Computed values

We ran r2SCAN meta-GGA on Ba3Tm2O5Cl2 (I4/mmm, no. 139) and found that its Pugh ratio (K/G) is 1.94, its longitudinal wave speed c_L is 4.44 km/s, its transverse wave speed c_T is 2.45 km/s, its v_m is 2.73 km/s, its Θ_D is 301 K and its κ_L,min is 0.71 W/m-K.

We ran HSE06 hybrid DFT on Cr3O8 (C2/m) and found that its maximum absolute local magnetic moment on Cr (atomic-sphere integration) is 1.65 μB.

We ran r2SCAN meta-GGA on Rh3IrZn (C2/m, no. 12) and found that its net μ_spin (SOC) is 0.11 μB per formula unit.

When MgSn2As2 (R-3m, no. 166) is calculated with r²SCAN+rVV10, the incompressibility is 55 GPa.

We ran r2SCAN meta-GGA on Fe2Pt8Cu (C2/m, no. 12) and found that its iron site moment is 3.46 μB and its copper site moment is 0.05 μB.

We ran r²SCAN shifted to the HSE06 gap on RaCuSF (P4/nmm, no. 129) and found that its long-wavelength index of refraction is 2.22, its clamped-ion dielectric permittivity ε(∞) is 4.91, its 589 nm refractive index is 2.33, its long-wavelength Δn is 0.135, its birefringence at a wavelength of 589 nm is 0.191 and its lowest photon energy with direct absorption coefficient α_dir ≥ 1 μm⁻¹ is 2.76 eV.

When Zr2Fe3Co (P6_3/mmc, no. 194) is calculated with r2SCAN meta-GGA, the shortest Fe–Co bond length is 2.50 Å and the shortest Zr–Fe bond length is 2.91 Å.

We ran r²SCAN+rVV10 shifted to the HSE06 gap on C16H10 (P2_1/c, no. 14) and found that its long-wavelength index of refraction is 2.07, its clamped-ion dielectric permittivity ε(∞) is 4.27, its 589 nm refractive index is 2.29, its long-wavelength Δn is 0.787, its birefringence at a wavelength of 589 nm is 1.078 and its Abbe value is 4.7.

We ran r2SCAN meta-GGA on MoRuZn (I4mm) and found that its molybdenum 4d occupation number per atom is 5.4, its centre of gravity of the occupied Mo 4d states with respect to the Fermi energy is -2.64 eV, its ruthenium 4d occupation number per atom is 7.4, its centre of gravity of the occupied Ru 4d states with respect to the Fermi energy is -2.99 eV, its zinc 3d occupation number per atom is 9.9 and its centre of gravity of the occupied Zn 3d states with respect to the Fermi energy is -7.28 eV.

We ran r²SCAN+U on ZnV2O4 (P1, no. 1) and found that its modulus of rigidity (G) is 68.7 GPa, its elastic modulus is 184 GPa, its Poisson ratio is 0.34, its crystallographic density D_x is 5.15 g/cm^3, its bulk modulus of elasticity is 188 GPa and its A_U is 0.27. As measured, ZnV2O4 (spinel, Fd-3m) has a density of 5.17 g/cm³ (X-ray density).

When Zr4RhBi2 (I4/mcm, no. 140) is calculated with r2SCAN meta-GGA, the E_f is -0.56 eV/atom.

When Pd4Au3Ge (I4/mmm) is calculated with r2SCAN meta-GGA, the unscreened Drude ħω_p is 5.15 eV, the minimum principal-axis bare plasma energy ħω_p,min is 4.97 eV, the plasmonic quality factor −ε_1/ε_2 at 633 nm is 0.39, the absorptance averaged over the solar spectrum in the opaque limit is 35 %, the T_vis of a 10 nm film is 27 % and the hyperbolic spectral bandwidth Δ(ħω) is 0.00 eV.

When Sr2Cu3ZnAs4 (P-4m2, no. 115) is calculated with r2SCAN meta-GGA, the plasma frequency is 4.41 eV, the root mean square (RMS) electron velocity on the Fermi surface is 10.1 ×10⁵ m/s, the ρ·λ is 27.9 ×10⁻¹⁶ Ω m², the plasma frequency along the direction where it is lowest is 0.80 eV, the largest principal plasma frequency is 5.37 eV and the ρ_0λ along the best axis is 19.2 ×10⁻¹⁶ Ω m².

When Rb2HPO4·2H2O (P21/c) is calculated with r2SCAN meta-GGA, the VB1–VB2 splitting is 0.00 eV.

When RbMnPuBr6 (P-31c, no. 163) is calculated with r²SCAN+U, the shortest Mn–Br bond length is 2.72 Å, the shortest Pu–Br bond length is 2.89 Å and the shortest Rb–Br bond length is 3.45 Å.

We ran r2SCAN meta-GGA on TiV2W (F-43m) and found that its plasma frequency is 4.48 eV, its root mean square (RMS) electron velocity on the Fermi surface is 3.59 ×10⁵ m/s and its ρ·λ is 9.68 ×10⁻¹⁶ Ω m².